Calculated properties

Crystal & Symmetry & Functional & Modulus of rigidity [GPa] & Young's modulus of elasticity [GPa] \\
\hline
CoSbTe & P2/m & DFT (r2SCAN) & 65 & 160 \\